Computed values

At the optB88-vdW//rev-vdW-DF2 level, the reaction CH2CHCH2* → CH2CHCH* + H* on Ir(100) (remark: not checked against measurements) shows a reaction energy (each species adsorbed separately) of -0.23 eV.